hydroxylated α-cristobalite SiO2(101) (single silanols, 4.9 OH/nm²), band of the bend of CH bonded to two C (mixed with the rock of CH3 bonded to O; the 2nd highest in wavenumber of 7 such; 2 modes per cell) at the reacting site after the step O-H* + SiPh(OMe)3 → O-SiPh(OMe)2* + MeOH, cell area 1.6 nm² by r2SCAN+rVV10 (remark: the product may have lower forms) → share of the named motion in the band 66 %
hydrogen-covered 2×1 silicon (001) surface, band of the bend of H bonded to Ge and Si (mixed with the bend of GeH bonded to two Si; the lower in wavenumber of 2 such; one mode per cell) at the reacting site after the step H* + H* → H2(g) (with both atoms from the first of two neighbouring top atoms that aren't dimerised (SiH-H and GeH-H); each site atom also has an outer H), cell area 2.4 nm² by r2SCAN+rVV10 (remark: the product may have lower forms) → share of the named motion in the band 73 %
β-Si3N4(0001) with surface densities of 6.0 nm⁻² for NH2 and 6.0 nm⁻² for NH, band of the wag of NH2 bonded to Hf and Si (mixed with the Si-N stretch of NH2 bonded to Hf and Si; the lower in wavenumber of 2 such; one mode per cell) at the reacting site after the step N-H* + Hf(OMe)4 → N-Hf(OMe)3* + MeOH, cell area 1.5 nm² by r2SCAN+rVV10 (remark: the product may have lower forms) → share of the named motion in the band 55 %